PBEsol on r2SCAN geometries predicts that Be solute in TaN (P-6m2) (rich limits from the elemental reference phases or the onset of spontaneous vacancy formation, neglecting secondary compound phases) (remark: the same calculation in r2SCAN missed its lab check; this route is in doubt) has a Ta-rich equilibrium activation enthalpy of diffusion via V_Ta, with its most stable site as the zero of energy of 5.76 eV and a N-rich equilibrium activation enthalpy of diffusion via V_Ta, with its most stable site as the zero of energy of 2.67 eV.